DFT results

Q: What does DFT-r2SCAN give for the (Ta$_{\mathrm{Hf}}$ + Si$_{\mathrm{Hf}}$) complex in m-HfO$_2$?
A: The binding energy (positive if they attract) (Si_Hf(+1) + Ta_Hf(+1) → Si_Hf–Ta_Hf(+2)) is 0.10 eV, the binding energy (positive if they attract) (Si_Hf(0) + Ta_Hf(+1) → Si_Hf–Ta_Hf(+1)) is 0.37 eV, the binding energy (positive if they attract) (Si_Hf(0) + Ta_Hf(0) → Si_Hf–Ta_Hf(0)) is 0.39 eV and the binding energy (positive if they attract) (Si_Hf(-1) + Ta_Hf(0) → Si_Hf–Ta_Hf(-1)) is 0.19 eV.

Q: What does r2SCAN+rVV10 give for the (010) facet of Sr$_2$GeSe$_2$S$_2$ (Ama2) (terminated by a half layer of Sr, with S beneath, from the bulk band edges)?
A: The ionization potential is 4.58 eV.

Q: What does r2SCAN+rVV10 give for the neutral point defect V$_{\mathrm{In}}$ in Ga$_3$InSb$_4$ (P$\bar{4}$3m) (In-rich limit)?
A: The formation energy is 2.03 eV.

Task: estimate the DFT-HSE06 result for Ni on Cu's site in ErCuS2 (Pnma) (remark: 4f levels left out).
Answer: transition level above valence band (+1/0) 0.49 eV, transition level below conduction band (+1/0) 2.17 eV, transition level above valence band (0/-1) 2.10 eV and transition level below conduction band (0/-1) 0.56 eV

Task: estimate the r2SCAN with HSE06 band edges result for the point defect Yb$_{\mathrm{Ag}}$ in In$_2$ZnAg$_2$S$_5$ (Cm) (crystallographic site 2a located at 0, 0, 0) (remark: further charges may be stable).
Answer: transition level above valence band (+2/+1) 0.31 eV and transition level below conduction band (+2/+1) 0.93 eV

Q: What does DFT-HSE06 give for the (V$_{\mathrm{P}}$ + Zn$_{\mathrm{Ga}}$) complex in cubic GaP?
A: The net spin moment (charge +2) is 0 μB, the net spin moment (charge 0) is 0 μB, the net spin moment (charge -1) is 1 μB and the net spin moment (charge -2) is 0 μB.

Q: What does DFT-r2SCAN give for the (11$\bar{2}$0) facet of Rh$_4$Mg$_3$Sb (R$\bar{3}$m) (Rh4Mg3Sb-terminated, with Rh4Mg3Sb beneath)?
A: The work function is 4.33 eV.

Task: estimate the DFT-r2SCAN result for the (001) facet of HfSc$_5$N$_4$ (C2/m) (terminated by a half layer of Sc, with Sc and N beneath).
Answer: tensile surface stress averaged over directions 0.9 N/m

Q: What does DFT-r2SCAN give for the (100) facet of BaTeF$_6$ (Fdd2) (F-terminated, with F and Ba beneath)?
A: The outer atoms move out from slab middle (F) is -0.12 Å.

Q: What does r2SCAN with HSE06 band edges give for the point defect Li$_{\mathrm{Ca}}$ in scheelite-type MoCaO$_4$?
A: The emission width at 300 K (electron capture at charge 0) is 0.69 eV.

Q: What does DFT-r2SCAN give for the (001) facet of Pt$_2$LaBa$_3$O$_9$ (C2/c) (O-terminated, with BaO beneath and, on the other side, La-terminated, with O beneath)?
A: The mean surface energy is 1.29 J/m² and the mean tensile surface stress averaged over directions is 1.1 N/m.

Q: What does DFT-HSE06 give for a vacancy of Ge next to a vacancy of O in rutile GeO2 (P42/mnm) (remark: v_Ge–v_O(+2) can rearrange into a lower defect; the host may rearrange around v_Ge–v_O(+2); a lower state of v_Ge–v_O(+2) may be missing; v_Ge–v_O can rearrange into a lower defect)?
A: The net spin moment (charge +2) is 2 μB.